First-principles data

At the r²SCAN+U level, GaCrF6 in R-3 shows an atomic volume of 12 A^3/atom.
At the r2SCAN meta-GGA level, CdCsKPb in #11 shows a formation energy of -0.3 eV atom⁻¹.
At the r²SCAN+rVV10 level, Li4Sr3CaAs4 in P63mc shows a net magnetization of 0.0 Bohr magnetons per atom.
In experiments on MgS (Fm-3m), the density is 2.68 g/cm³ (cubic, 298 K) and the cohesive energy is 739 kJ/mol (heats of formation). At the r2SCAN meta-GGA level, rock-salt magnesium monosulfide in #225 shows a ρ of 2.66 g/cm3, an energy relative to competing phases of -842 meV/atom and an energy of cohesion of 4.01 eV atom⁻¹.
According to DFT (PBEsol), Li3Ge2 in P4/mbm has a net magnetization of 0.0 Bohr magnetons per atom.
At the r²SCAN+rVV10 level, Br3Cl6Sc in #148 shows a net magnetization of 0.0 Bohr magnetons per atom.
At the r²SCAN with spin-orbit coupling, by independent particles and with the shift to HSE06's gap, where absorption reaches 1 per μm level, AsHgO3 in #162 (gap: HSE06, wavelength: 589, thickness: 500) (remark: by direct transitions alone, 0.34 eV above the indirect gap) shows a threshold energy hν for an absorption coefficient of 1 per μm including the spin-orbit interaction of 2.88 eV.
According to r2SCAN meta-GGA, PdZr2SeS3 in Pm has a formation energy of -1.5 eV atom⁻¹.
According to vdW-DF-cx, Br2NbSe2 in #12 has a formation energy of -0.8 eV atom⁻¹.
According to r2SCAN meta-GGA, YPd2Al3 in P6/mmm has an atomic volume of 18 A^3/atom.
At the r²SCAN+rVV10 level, NaO8Pa3 in #12 shows a formation energy of -3.7 eV atom⁻¹.
At the r2SCAN meta-GGA level, F4PdSr in #140 shows a net magnetization of 0.0 Bohr magnetons per atom.
At the HSE06 hybrid DFT level, BeNa2Se2 in #72 shows a calculated lowest direct bandgap of 3.97 eV.
At the r2SCAN meta-GGA level, ScPa3N6 in R-3 shows a formation energy of -1.9 eV atom⁻¹.
According to strained cells' stresses (r²SCAN), alpha-trisilicon tetranitride (temperature: 300, bands: hse06, carriers: electrons, doping: 19) has a longitudinal elastic modulus (AMSET input) of 433 GPa.
According to r2SCAN meta-GGA, Ni2CuAl in Fm-3m has a spin polarization of the current (negative for minority spin) of 32 %, a smallest unscreened plasma frequency for any polarisation direction of 6.38 eV, a highest Drude plasma frequency along any direction of 6.38 eV, an average product of resistivity and electron mean free path (ρ × λ) of 8.0 10⁻¹⁶ Ω m², a ρ × λ (best axis) of 8.0 10⁻¹⁶ Ω m² and a resistivity × electron MFP, worst axis of 8.0 10⁻¹⁶ Ω m².
At the r²SCAN+rVV10 level, BrF3 in P212121 shows a net magnetization of 0.0 Bohr magnetons per atom.
According to PBEsol, at 300 K with vibrations, In2Y in #74 has a PBEsol volume at room temperature including vibrational effects of 25.14 A^3/atom.
According to r²SCAN+rVV10, BClTi in #164 has a net magnetization of 0.0 Bohr magnetons per atom.
At the r2SCAN meta-GGA level, AlNaO8Ti3 in #8 shows a formation energy of -3.2 eV atom⁻¹.
According to r²SCAN+rVV10 with independent particles and HSE06's gap, where absorption reaches 1 per μm, LiCuZrS3 in Cmc21 (gap: HSE06, wavelength: 589, thickness: 500) has an optical absorption edge taken at α = 1 μm⁻¹ of 1.45 eV.
According to r²SCAN+rVV10, Li2NO2V in #20 has a net magnetization of 0.0 Bohr magnetons per atom.
At the r2SCAN meta-GGA level, Ba2BrH3 in #164 shows a constant-volume dP/dT at room temperature calculated with the r2SCAN functional of 2.13 MPa/K and a (∂T/∂P)_S at room temperature (r2SCAN) of 16.4 K/GPa.
At the r2SCAN meta-GGA level, La17O48Sc15 in #2 shows an optical dielectric constant of 4.60, a minimum optical phonon frequency at q = 0 of 37 cm^-1, a maximum phonon frequency ω_max at Γ (with NAC) of 663 cm^-1 and an average polar-mode frequency ⟨ω⟩ of 169 cm^-1.